{"compound": "CrMn2B6", "space_group": "Immm", "method": "r2SCAN meta-GGA", "Mn NQCC (absolute value) [MHz]": 55.7, "highest nuclear quadrupole resonance frequency of manganese [MHz]": 14.9}
{"compound": "Na2B2S7", "space_group": "C2/c", "method": "r2SCAN meta-GGA", "B NQCC (absolute value) [MHz]": 0.133, "highest nuclear quadrupole resonance frequency of boron [MHz]": 0.076}